[GGA-PBEsol] Mg4Ag5Zn in P4/mmm, (110) surface, 6.9 Å film: E_vac − EF = 4.11 eV